DFT results

[DD-PBE0 on HSE06 geometries] α-Al2O3 (R-3c), vacancy of Al, charge -1, spin 1, about C1 symmetry, nucleus: Al with 6 O at 1.84 to 1.99 Å, 1.87 Å from the atom with the most spin, mean of 2 alike: quadrupole coupling eQVzz/h of ²⁷Al = -2.19 MHz, net spin on the atom (in its Voronoi cell) = -0.004 electrons
[PBEsol on HSE06 geometries] 2H-AlN, Cl-for-N substitution, charge -1, spin 1/2, about Cs symmetry, nucleus: Al with 3 N at 1.88 to 1.97 Å and 1 Cl at 2.36 Å, 2.94 Å from the atom with the most spin, mean of 2 alike: quadrupole coupling eQVzz/h of ²⁷Al = 7.64 MHz, net spin on the atom (in its Voronoi cell) = 0.138 electrons